DFT results

Y2GeTe4 (C2/m) by r2SCAN+rVV10 -> B/G ratio 1.76, longitudinal sound velocity 3.49 km/s, transverse sound velocity 1.98 km/s, average elastic wave velocity vm 2.20 km/s, θ_Debye 205 K, theoretical minimum κL 0.41 W/m·K
Cr2FeRhN (Pmm2) by DFT-r2SCAN (remark: metallic, and in good metals electrons carry most of the heat) -> B/G ratio 1.78, longitudinal sound velocity 6.18 km/s, transverse sound velocity 3.50 km/s, average elastic wave velocity vm 3.89 km/s, θ_Debye 509 K, theoretical minimum κL 1.4 W/m·K
Ti2Ni2Zn (P4/mbm) by DFT-r2SCAN (remark: metallic, and in good metals electrons carry most of the heat) -> B/G ratio 2.56, longitudinal sound velocity 5.91 km/s, transverse sound velocity 2.99 km/s, average elastic wave velocity vm 3.35 km/s, θ_Debye 418 K, theoretical minimum κL 1.2 W/m·K
Cu2HgSiSeS3 (Cm) by DFT-r2SCAN -> B/G ratio 2.64, longitudinal sound velocity 4.56 km/s, transverse sound velocity 2.29 km/s, average elastic wave velocity vm 2.57 km/s, θ_Debye 282 K, theoretical minimum κL 0.69 W/m·K
MgIrCu (Imma) by DFT-r2SCAN (remark: metallic, and in good metals electrons carry most of the heat) -> B/G ratio 2.46, longitudinal sound velocity 4.83 km/s, transverse sound velocity 2.48 km/s, average elastic wave velocity vm 2.77 km/s, θ_Debye 335 K, theoretical minimum κL 0.89 W/m·K
La5Cu4AuAl15 (I4mm) by DFT-r2SCAN (remark: metallic, and in good metals electrons carry most of the heat) -> B/G ratio 1.53, longitudinal sound velocity 5.60 km/s, transverse sound velocity 3.31 km/s, average elastic wave velocity vm 3.66 km/s, θ_Debye 403 K, theoretical minimum κL 0.93 W/m·K
Rh2Ta9S6 (P-62m) by DFT-r2SCAN (remark: metallic, and in good metals electrons carry most of the heat) -> B/G ratio 2.61, longitudinal sound velocity 4.41 km/s, transverse sound velocity 2.22 km/s, average elastic wave velocity vm 2.49 km/s, θ_Debye 280 K, theoretical minimum κL 0.70 W/m·K
Nb5VW4 (P4/mmm) by DFT-r2SCAN (remark: metallic, and in good metals electrons carry most of the heat) -> B/G ratio 3.27, longitudinal sound velocity 4.85 km/s, transverse sound velocity 2.26 km/s, average elastic wave velocity vm 2.54 km/s, θ_Debye 296 K, theoretical minimum κL 0.80 W/m·K
C12H8Ca2O6 (P21/c) by r2SCAN+rVV10 -> B/G ratio 2.32, longitudinal sound velocity 5.49 km/s, transverse sound velocity 2.87 km/s, average elastic wave velocity vm 3.22 km/s, θ_Debye 446 K, theoretical minimum κL 1.4 W/m·K
La2Pt8B (Amm2) by DFT-r2SCAN (remark: metallic, and in good metals electrons carry most of the heat) -> B/G ratio 2.92, longitudinal sound velocity 4.09 km/s, transverse sound velocity 1.98 km/s, average elastic wave velocity vm 2.23 km/s, θ_Debye 253 K, theoretical minimum κL 0.65 W/m·K
La6ZnIn5 (Cmmm) by DFT-r2SCAN (remark: metallic, and in good metals electrons carry most of the heat) -> B/G ratio 2.17, longitudinal sound velocity 3.48 km/s, transverse sound velocity 1.86 km/s, average elastic wave velocity vm 2.08 km/s, θ_Debye 198 K, theoretical minimum κL 0.41 W/m·K
Zr6ZnBi (Pm-3) by DFT-r2SCAN (remark: metallic, and in good metals electrons carry most of the heat) -> B/G ratio 2.02, longitudinal sound velocity 4.63 km/s, transverse sound velocity 2.53 km/s, average elastic wave velocity vm 2.82 km/s, θ_Debye 300 K, theoretical minimum κL 0.69 W/m·K
Nb2InB (P63/mmc) by DFT-r2SCAN (remark: metallic, and in good metals electrons carry most of the heat) -> B/G ratio 1.65, longitudinal sound velocity 5.94 km/s, transverse sound velocity 3.44 km/s, average elastic wave velocity vm 3.82 km/s, θ_Debye 446 K, theoretical minimum κL 1.1 W/m·K
MnRh2Zn (Fm-3m) by DFT-r2SCAN (remark: metallic, and in good metals electrons carry most of the heat) -> B/G ratio 2.24, longitudinal sound velocity 5.46 km/s, transverse sound velocity 2.89 km/s, average elastic wave velocity vm 3.23 km/s, θ_Debye 403 K, theoretical minimum κL 1.1 W/m·K
CaAu6Zn2 (P6/mmm) by DFT-r2SCAN (remark: metallic, and in good metals electrons carry most of the heat) -> B/G ratio 3.94, longitudinal sound velocity 3.28 km/s, transverse sound velocity 1.43 km/s, average elastic wave velocity vm 1.62 km/s, θ_Debye 174 K, theoretical minimum κL 0.45 W/m·K
Sc4CoRh2Zn (R-3m) by DFT-r2SCAN (remark: metallic, and in good metals electrons carry most of the heat) -> B/G ratio 2.28, longitudinal sound velocity 5.40 km/s, transverse sound velocity 2.84 km/s, average elastic wave velocity vm 3.18 km/s, θ_Debye 369 K, theoretical minimum κL 0.94 W/m·K
PdCu2Al3 (P4/mmm) by DFT-r2SCAN (remark: metallic, and in good metals electrons carry most of the heat) -> B/G ratio 2.86, longitudinal sound velocity 5.73 km/s, transverse sound velocity 2.80 km/s, average elastic wave velocity vm 3.14 km/s, θ_Debye 394 K, theoretical minimum κL 1.1 W/m·K
TaMn2Al5 (I4/mmm) by DFT-r2SCAN (remark: metallic, and in good metals electrons carry most of the heat) -> B/G ratio 1.15, longitudinal sound velocity 6.27 km/s, transverse sound velocity 3.98 km/s, average elastic wave velocity vm 4.38 km/s, θ_Debye 534 K, theoretical minimum κL 1.3 W/m·K
C14H30N8O4Pt (P-1) by r2SCAN+rVV10 -> B/G ratio 2.21, longitudinal sound velocity 3.72 km/s, transverse sound velocity 1.98 km/s, average elastic wave velocity vm 2.21 km/s, θ_Debye 330 K, theoretical minimum κL 1.1 W/m·K
Pt2GaSb (P-6m2) by DFT-r2SCAN (remark: metallic, and in good metals electrons carry most of the heat) -> B/G ratio 3.29, longitudinal sound velocity 4.08 km/s, transverse sound velocity 1.90 km/s, average elastic wave velocity vm 2.14 km/s, θ_Debye 239 K, theoretical minimum κL 0.62 W/m·K
BaPt3Au2 (P6/mmm) by DFT-r2SCAN (remark: metallic, and in good metals electrons carry most of the heat) -> B/G ratio 2.54, longitudinal sound velocity 3.72 km/s, transverse sound velocity 1.89 km/s, average elastic wave velocity vm 2.12 km/s, θ_Debye 231 K, theoretical minimum κL 0.56 W/m·K
Sc3PtAu2 (P4/mmm) by DFT-r2SCAN (remark: metallic, and in good metals electrons carry most of the heat) -> B/G ratio 3.08, longitudinal sound velocity 4.13 km/s, transverse sound velocity 1.97 km/s, average elastic wave velocity vm 2.21 km/s, θ_Debye 248 K, theoretical minimum κL 0.63 W/m·K
CuMgIn4S8 (R3m) by DFT-r2SCAN (remark: metallic, and in good metals electrons carry most of the heat) -> B/G ratio 3.11, longitudinal sound velocity 4.93 km/s, transverse sound velocity 2.34 km/s, average elastic wave velocity vm 2.63 km/s, θ_Debye 281 K, theoretical minimum κL 0.69 W/m·K
LaPtZnAl2 (P4/nmm) by DFT-r2SCAN (remark: metallic, and in good metals electrons carry most of the heat) -> B/G ratio 2.57, longitudinal sound velocity 4.42 km/s, transverse sound velocity 2.24 km/s, average elastic wave velocity vm 2.51 km/s, θ_Debye 276 K, theoretical minimum κL 0.67 W/m·K
SrPt2In5 (Immm) by DFT-r2SCAN (remark: metallic, and in good metals electrons carry most of the heat) -> B/G ratio 2.22, longitudinal sound velocity 3.55 km/s, transverse sound velocity 1.88 km/s, average elastic wave velocity vm 2.11 km/s, θ_Debye 219 K, theoretical minimum κL 0.49 W/m·K
TiTa2Ge6 (C222) by DFT-r2SCAN (remark: metallic, and in good metals electrons carry most of the heat) -> B/G ratio 1.31, longitudinal sound velocity 5.60 km/s, transverse sound velocity 3.45 km/s, average elastic wave velocity vm 3.80 km/s, θ_Debye 450 K, theoretical minimum κL 1.1 W/m·K
C12H8F2N2 (P21/c) by r2SCAN+rVV10 -> B/G ratio 2.77, longitudinal sound velocity 3.55 km/s, transverse sound velocity 1.76 km/s, average elastic wave velocity vm 1.97 km/s, θ_Debye 276 K, theoretical minimum κL 0.87 W/m·K
Ba8As5Se (I-4) by r2SCAN+rVV10 (remark: metallic, and in good metals electrons carry most of the heat) -> B/G ratio 1.87, longitudinal sound velocity 3.35 km/s, transverse sound velocity 1.87 km/s, average elastic wave velocity vm 2.09 km/s, θ_Debye 190 K, theoretical minimum κL 0.37 W/m·K
LaNi2 (I41/amd) by DFT-r2SCAN (remark: metallic, and in good metals electrons carry most of the heat) -> B/G ratio 4.11, longitudinal sound velocity 4.04 km/s, transverse sound velocity 1.73 km/s, average elastic wave velocity vm 1.95 km/s, θ_Debye 218 K, theoretical minimum κL 0.59 W/m·K
Ba3Cr2TaO9 (Ama2) by r2SCAN+U -> B/G ratio 1.75, longitudinal sound velocity 6.11 km/s, transverse sound velocity 3.48 km/s, average elastic wave velocity vm 3.87 km/s, θ_Debye 487 K, theoretical minimum κL 1.3 W/m·K
BiCoFeO5 (Pbam) by r2SCAN+U (remark: metallic, and in good metals electrons carry most of the heat) -> B/G ratio 2.34, longitudinal sound velocity 5.87 km/s, transverse sound velocity 3.06 km/s, average elastic wave velocity vm 3.43 km/s, θ_Debye 457 K, theoretical minimum κL 1.3 W/m·K
C10H12MnN2O6 (C2/c) by r2SCAN+rVV10 -> B/G ratio 2.17, longitudinal sound velocity 4.52 km/s, transverse sound velocity 2.42 km/s, average elastic wave velocity vm 2.70 km/s, θ_Debye 398 K, theoretical minimum κL 1.3 W/m·K